DFT results

When the vacancy–Si complex (V$_{Al}$–Si$_{Al}$) in B3 AlAs (charge state 0, Cs symmetry) is calculated with RPBE at r2SCAN's lattice (remark: the ground state's spin is unsure), the mean distance from Si to 4 As neighbours (for the defect's Si, 64-site cell, one k-point) is 2.408 Å.